Calculated properties

1. bare Ru(0001) versus amorphous SiO2 with 4.1 OH per nm², initial uptake of TiI4 with no inhibitor, precursor at 10 Pa: transition-state theory on r²SCAN+rVV10 (no better than guessing on published processes) (remark: this method missed its lab check on sticking probabilities; first steps on ideal surfaces, not a film's selectivity; one patch of a glass that a learned potential made; the slab has a lower form; this approach missed its lab check on selectivity; uptake on Ru(0001) may be too high; uptake on SiO2 may be too low) log10 of the uptake selectivity for Ru(0001) over SiO$_2$ (ratio of rates) at 250 °C 2.6, log10 of the uptake selectivity for Ru(0001) over SiO$_2$ (ratio of rates) at 400 °C 3.3, log10 of the uptake selectivity for Ru(0001) over SiO$_2$ (ratio of rates) at 550 °C 3.7